- Tl2NdPmSe4 (P2/m): HSE06 (remark: 4f levels left out) calculated smallest direct band-gap energy E_g,dir 1.75 eV, calculated band gap including spin-orbit coupling 1.60 eV, calculated E_g^dir (with SOC) 1.71 eV